Formula  Space group  System  Theory  Remark  Result
Rb<sub>4</sub>FrH<sub>5</sub>  Immm  -  HSE06 hybrid DFT  -  computed smallest direct gap 3.519 eV
Al<sub>4</sub>CuPt<sub>3</sub>Ca<sub>2</sub>  P-4m2  -  HSE06 hybrid DFT  -  DOS near E<sub>F</sub> (about ±0.4 eV) 0.406 states/eV per atom
Hf2MnIr  P4/mmm  (110) surface, 9.0 Å film  r2SCAN meta-GGA  -  mean NN distance 2.740 Å; separation of the film's two opposite outermost atomic planes 6.968 Å; closest atom–atom distance 2.683 Å
Rh<sub>6</sub>Ti<sub>2</sub>B  Fm-3m  Zr<sub>Ti</sub> center, 1 in 8  r2SCAN meta-GGA  -  substitution energy -0.59 eV
Ga<sub>2</sub>Cu<sub>6</sub>Ti<sub>3</sub>Ta  Cm  -  HSE06 hybrid DFT  -  DOS near E<sub>F</sub> (about ±0.4 eV) 0.407 states/eV per atom; near-E<sub>F</sub> spin polarization -12.25 %; maximum local spin moment 1.303 μ_B
ordered Zr<sub>0.5</sub>Ti<sub>0.5</sub>Mn<sub>2</sub>  -  (10-10)-oriented film, about 12 Å thick, with Co for the outermost Mn  DFT (PBEsol)  doubtful  DOS near E<sub>F</sub> (about ±0.2 eV) 1.329 states/eV per atom; near-E<sub>F</sub> spin polarization -5.84 %; maximum local spin moment 1.150 μ_B
LuRbFr<sub>2</sub>F<sub>6</sub>  Fm-3m  -  PET-MAD-S 1.6 (machine-learned potential)  -  Hill-averaged shear modulus G<sub>H</sub> 11.83 GPa; VRH Young's modulus 31.85 GPa; C11 70.72 GPa; C12 16.55 GPa; C44 6.27 GPa; Poisson's ratio (Voigt–Reuss–Hill average) 0.347
ZnPd<sub>2</sub>PtSc<sub>4</sub>  C2/m  -  HISS  -  DOS near E<sub>F</sub> (about ±0.4 eV) 0.461 states/eV per atom